Within rev-vdW-DF2//r2SCAN+rVV10, the reaction Ni(CO)* + 2 Cl* → NiCl2(CO)(g) at the added Ni atom (originally bonded to 4 Cl) on NiCl2(10-14) carrying one additional NiCl2 formula unit (lateral cell area of 1.44 nm²) (remark: not checked against measurements; another spin state is close in energy; its electronic state is in doubt) is found to have a desorption energy of the etch product of 1.42 eV. Within B2GP-PLYP-D3(BJ)//ωB97X-D3(BJ), gaseous TeI4 (name: tellurium tetraiodide) (remark: not checked against measurements) is found to have a vertical ionization energy of 8.34 eV, an adiabatic ionization energy (the cation is rearranged) of 7.96 eV and an adiabatic electron affinity of 3.60 eV. Off-center Cl on Pd's site in PdAl in P213 was studied in r2SCAN, where its relaxation volume (216-site supercell) equals 9.7 Å³, its distance from the defect atom to the nearest Al atom equals 2.42 Å, its displacement of the Cl defect atom from the center of its site equals 0.72 Å and its Bader charge of the Cl defect atom equals -1.04 e. A Mg interstitial defect (Mg_{i}) in beta-MoSi2 was studied in HSE06 (remark: an unsure finite-size correction; a charge may not be stable; a lower state may be missing; this method missed its lab check), where its transition level above valence band (+2/+1) equals 0.16 eV and its transition level below conduction band (+2/+1) equals 0.38 eV. the gas-phase reaction cyclo[CH(CH2CH3)CH2CH2CH2CH2CH2] → cyclo[CH(CH2CH3)CH2CH2CH2CHCH] + H2 was studied in ωB97M(2)//PBE0-D3(BJ) (remark: not checked against measurements), where its reaction enthalpy at 298 K equals 125.2 kJ/mol. Within HSE06, interstitial C near the SiO2/4H-SiC interfaces on both polar faces (depth 0.9 Å in a-SiO2 from interface 2 with the C face (000-1) of 4H-SiC, bonding 2O+1Si (charge +1) and 2O+2Si (charge -2)) (remark: one site in one model; the defect moves or rebonds away from this site) is found to have a net spin moment (charge state +1) of 1 μB, a length of the C atom's shortest bond, to O (charge state +1) of 1.272 Å, an intrinsic atomic orbital (IAO) charge of the C atom (charge state +1) of 0.32 e and a largest Hirshfeld spin of one atom, on C (charge state +1) of 0.50 μB. ZnO in P6_3mc (wurtzite, (11-20)[0001] shear, all other stress components relaxed) was studied in r2SCAN, where its distance between the Zn-O neighbours that the load stretches most (at 0% shear strain) equals 1.973 Å, its distance between the Zn-O neighbours that the load stretches most (at 1.4% shear strain) equals 1.973 Å, its distance between the Zn-O neighbours that the load stretches most (at 3.5% shear strain) equals 1.974 Å, its distance between the Zn-O neighbours that the load stretches most (at 7% shear strain) equals 1.975 Å, its distance between the Zn-O neighbours that the load stretches most (at 10.5% shear strain) equals 1.977 Å and its distance between the Zn-O neighbours that the load stretches most (at 14% shear strain) equals 1.980 Å. The reaction MoF5* + H2 → MoHF4* + HF on β-Si3N4(0001) with 6.0 OH and 6.0 NH per nm², carrying the product of O-H* + MoF6 → O-MoF5* + HF (lateral cell area: 1.50 nm²) was studied in rev-vdW-DF2//r2SCAN+rVV10 (remark: not checked against measurements; the slab has a lower form), where its activation barrier (from the adsorbed state) equals 1.45 eV, its transition-state energy (relative to the separated reactants) equals 1.41 eV, its reaction energy (from the separated reactants to the adsorbed products) equals 0.72 eV, its reaction energy (from the separated reactants to the separated products) equals 1.32 eV and its desorption energy of the gaseous product equals 0.60 eV. Within r2SCAN+rVV10, manganese-doped Hf0.5Zr0.5O2, antipolar orthorhombic phase (Pbca), 3.12% of cation sites doped, 1.56% of oxygen sites vacant as compensation (zero external stress, random alloy modelled by one Zr16Hf15MnO63 SQS) is found to have a volume per cation site of 33.32 Å³ and a net spin moment of the cell (from a start with parallel spins) of 5 μB. NH2 adsorbed on amorphous Si2N2O with 1.7 NH2, 3.4 OH and 3.4 NH per nm² (undissociated, 0.85 molecules/nm²) was studied in HSE06-D3//r2SCAN+rVV10 (remark: not checked against measurements; one small patch, and a learned potential made the glass; the surface is metastable, as it has a lower form; a bond of the surface opens), where its adsorption energy (negative if bound) equals -1.33 eV. Within DD-r2SCAN, Zn on Ga's site next to Zn on Ga's site in InGaZnO4 in P2/m (with its cations ordered, in its lowest form at each charge) (remark: not checked against measurements) is found to have a relaxation volume (charge 0) of 8.0 Å³. Within scalar-relativistic PBE0, the isolated neutral V–Lu diatomic system (lowest-energy spin-unrestricted solution found) (remark: unlike r2SCAN's) is found to have a net number of unpaired spins (1.3 Å apart) of 2, a net number of unpaired spins (1.4 Å apart) of 2, a net number of unpaired spins (1.5 Å apart) of 2, a net number of unpaired spins (1.6 Å apart) of 2 and a net number of unpaired spins (2 Å apart) of 6. zinc-blende-type AlN alloyed with Mg and Si at cation fractions of 8.33% and 8.33%, respectively (zero external stress, random alloy modelled by one Al40Mg4Si4N48 SQS) was studied in r2SCAN+rVV10 (remark: not checked against measurements), where its energy relative to the wurtzite phase equals 23.3 meV per formula unit. gaseous WO(NMe2) (name: (dimethylamido)oxotungsten) was studied in B2GP-PLYP-D3(BJ)//ωB97X-D3(BJ) (remark: the doublet is spin-contaminated, so the true gap may differ much), where its electronic energy of the doublet relative to the quartet equals 0.21 eV. The reaction O-H* + Mo(PhEt)2 → O-Mo(PhEt)(PhEt·H)* (Mo(PhEt)2 = bis(ethylbenzene)molybdenum) on amorphous TiO2 surface with an OH density of 4.1 nm⁻² (at a gas pressure of 10 Pa, in a 1.46 nm² simulation cell) was studied in transition-state theory on HSE06-D3(BJ)//r2SCAN+rVV10 (remark: r2SCAN+rVV10 missed its lab check on sticking probabilities; a lower path may exist; a spin crossing wasn't calculated; a structure isn't fully relaxed; its electronic state is in doubt; one patch of a glass that a learned potential made; the path was followed in a higher electronic state), where its log10 of the reverse rate constant in s⁻¹ (250 °C) equals 1.4. The etch step (*Ge)3Ge(OH) + HF(g) → (*Ge)2GeF(OH) + *GeH (HF breaking the Ge-Ge back bond) on H-terminated Ge(111) (one H per surface Ge atom) (periodic slab with a lateral area of 1.25 nm²) was studied in RPBE//r2SCAN+rVV10 (remark: not checked against measurements; a structure isn't fully relaxed), where its adsorption energy before reaction (negative if bound) equals -0.27 eV and its reaction energy (from the separated reactants to the product) equals 0.75 eV. monoclinic (P21/c) ZrO2 with In on 12.5% of the cation sites and Nb on 12.5% of the cation sites (stress-free, one quasi-random Zr24In4Nb4O64 cell) was studied in r2SCAN+rVV10, where its mean Born effective charge of In equals 3.67 e, its mean Born effective charge of Zr equals 5.34 e, its mean Born effective charge of Nb equals 6.27 e and its mean Born effective charge of O equals -2.62 e. Within HSE06 + one-dimensional multiphonon theory, Mg on Si's site in diamond cubic Si in Fd-3m (net spin 1 μB at charge -1 and 0 μB at charge -2) (remark: such values missed their lab check badly, and real capture can be far faster) is found to have a direct multiphonon capture cross-section at 300 K (electron capture at charge -1) of 2.7e-17 cm², a direct multiphonon capture cross-section at 150 K (electron capture at charge -1) of 4.6e-18 cm², a direct multiphonon capture cross-section at 450 K (electron capture at charge -1) of 6.2e-17 cm², a direct multiphonon capture coefficient at 300 K (electron capture at charge -1) of 5.7e-10 cm³/s and an activation energy of the capture cross-section near 300 K (electron capture at charge -1) of 0.06 eV. the gas-phase dissociation AsN⁺ → As⁺ + N (parent molecule: arsenic mononitride) was studied in ωB97M-V//ωB97X-D3(BJ) (remark: not checked against measurements; an atom's spin-orbit lowering may be too small), where its dissociation energy at 0 K equals 3.12 eV. Within r2SCAN, S-substituted InP (F-43m, 3.7% S occupancy on the P site, 7.3×10²⁰ cm⁻³) (ordered neutral dopants, r2SCAN+rVV10 lattice parameters of the pristine host, spin-orbit coupling neglected) (remark: the same calculation in HSE06 missed its lab check) is found to have a rise of the absorption edge (undoped host with as many electrons in rigid bands) of 1.036 eV, an optical effective mass (undoped host with as many electrons in rigid bands) of 0.276 m_e and a unscreened plasma energy (undoped host with as many electrons in rigid bands) of 1.90 eV. A vacancy of Ge next to a vacancy of Si in zinc-blende SiGe in F-43m (an ordered alloy, charge +1, spin 1/2, about Cs symmetry, nucleus: Ge with 3 Si at 2.38 to 2.40 Å, 6.11 Å from the atom with the most spin) was studied in PBEsol on HSE06 geometries (remark: the isotropic part lacks core polarization), where its isotropic ⁷³Ge hyperfine coupling a equals -56.3 MHz and its axial ⁷³Ge hyperfine coupling b (A∥ = a + 2b) equals -9.17 MHz. Within harmonic transition-state theory on rev-vdW-DF2, the reaction N2H4* → NH2NH* + H* on Ru(0001) precovered with 1.9 (EtCp) per nm² (1.59 nm² cell) (remark: this method missed its lab check on clean surfaces' barriers; any barrier to entering the layer is left out) is found to have a log10 of the reaction probability per collision from the gas (300 °C, if the layer doesn't block it) of -0.2. Within ωB97M-V/C-PCM//B3LYP-D4, the aqueous cleavage of the Si-N bond of Si(NH2)3-NH2 (a cluster model of silicon nitride) by H2O2 (keeping its O-O bond) (1 M etchant, 3 more waters treated explicitly, associative channel) (remark: this method missed its lab check) is found to have a Gibbs energy of the reactant complex relative to the separated reactants (25 °C) of 18.5 kJ/mol, a Gibbs energy of the first transition state relative to the separated reactants (Si-O forms, 25 °C) of 57.5 kJ/mol, a Gibbs energy of the intermediate relative to the separated reactants (adduct, 25 °C) of 3.1 kJ/mol, a Gibbs energy of the second transition state relative to the separated reactants (Si-N breaks, 25 °C) of 7.1 kJ/mol and a Gibbs energy of the product complex relative to the separated reactants (25 °C) of -40.2 kJ/mol. The four-layer ABAB-stacked (hexagonal) inclusion on (111) in CdS in F-43m (both faces combined, in a supercell with a 54 Å repeat) was studied in HSE06 on r2SCAN geometries (remark: not checked against measurements), where its computed band gap without the fault equals 2.108 eV. The reaction Si-O + HCl → Si-Cl + H-O of one molecule with one Si-O bond in organosilicate glass (SiCOH) with two methyl groups to three Si (modelled as Si27C18O45H54) (lowest found in a search over such bonds) was studied in r2SCAN on r2SCAN+rVV10 geometries (remark: barely checked against measurements; the glass is a bond-switching model; probably about 0.2 eV too low, to judge by coupled cluster on molecules), where its transition-state energy (relative to the free gas and the empty glass) equals 0.98 eV. Within ωB97M-V/SMD//B3LYP-D4 with 12 explicit outer waters, the aqueous equilibrium [Pd(OH)2(H2O)2] ⇌ [Pd(OH)3(H2O)]⁻ + H⁺ (remark: this method missed its lab check; the method's mean absolute error on like measurements is 1.6 log units) is found to have a pKa at 25 °C of 8.2 and a standard Gibbs energy of reaction at 25 °C of 46.7 kJ/mol. A Cl atom (in Cl3Ti; bonded to Ti) of the adsorbed product of the step TiCl4 → TiCl3* + Cl* on pristine Rh(111) (adsorbed at a surface density of 1.01 × 10¹⁴ per cm²) was studied in r2SCAN ΔSCF on r2SCAN+rVV10 geometries (remark: not checked against measurements; the product may have lower forms), where its core-level Cl 2p3/2 binding-energy shift (relative to Cl bonded to Ti in gaseous TiCl4, after adding the adsorbate-free surface's work function) equals -2.90 eV, its initial-state part of the Cl 2p3/2 shift (relative to Cl bonded to Ti in gaseous TiCl4, after adding the adsorbate-free surface's work function) equals -0.86 eV and its final-state (screening) part of the Cl 2p3/2 shift (relative to Cl bonded to Ti in gaseous TiCl4, after adding the adsorbate-free surface's work function) equals -2.04 eV. Within RPBE, Sc at the Σ5 (310)[001] symmetric tilt grain boundary in fcc Cu (one solute atom per 0.81 nm²) (remark: the same calculation in r2SCAN missed its lab check) is found to have a segregation energy from a substitutional site in bulk Cu (negative if bound) (most stable site) of -1.22 eV. Within rev-vdW-DF2, the band of the bend of SiH bonded to two Ge and Si (2 modes per cell) at the reacting site after the step SiH4(g) → SiH3* + H* (at the two atoms of one dimer (bare Si and bare Si)) on clean Si0.25Ge0.75(001)-2×1 (lateral cell size 2.5 nm²) (remark: not checked against measurements; the product may have lower forms) is found to have an infrared intensity (per cell, field normal to the surface) of 0.1 km/mol. Within PBEsol (partly with r2SCAN force constants) + T-matrix and Boltzmann transport, interstitial Zn in zinc-blende GaAs in F-43m (charge +2, no free-carrier scattering, 1e20 defects/cm³) (remark: the same calculation in r2SCAN missed its lab check on dopants that give free carriers; the defect's scattering is probably a little low) is found to have a mean phonon-defect scattering rate from the force-constant change alone (0.5 THz) of 0.015 ns⁻¹, a mean phonon-defect scattering rate from the force-constant change alone (1 THz) of 0.40 ns⁻¹, a mean phonon-defect scattering rate from the force-constant change alone (1.5 THz) of 18 ns⁻¹, a mean phonon-defect scattering rate from the force-constant change alone (2 THz) of 56 ns⁻¹, a mean phonon-defect scattering rate from the force-constant change alone (3 THz) of 42 ns⁻¹ and a mean phonon-defect scattering rate from the force-constant change alone (4 THz) of 130 ns⁻¹. Within PBEsol, silicon-alloyed rutile TiO2 containing 1 Si in place of Ti per 8 formula units (fully strained epitaxial (110) film on IrO2, monoclinic Cm phase, ideal rutile axes, a ≤ b) (remark: not checked against measurements; for one orientation of the dopants) is found to have a lattice constant a of 4.470 Å, a lattice constant b of 4.470 Å, a lattice constant c of 3.154 Å, a volume per formula unit of 31.51 Å³ and a largest deviation of a cell angle from 90° of 1.2 degrees. Within harmonic transition-state theory on RPBE//rev-vdW-DF2, IrI* -> Ir* + I* on IrAl(110) terminated by both Al and Ir is found to have a log10 of the forward rate constant in s⁻¹ (200 °C) of 6.8, a log10 of the forward rate constant in s⁻¹ (300 °C) of 7.8, a log10 of the forward rate constant in s⁻¹ (400 °C) of 8.5 and a log10 of the backward rate constant in s⁻¹ (300 °C, per site at unit coverages) of 10.8.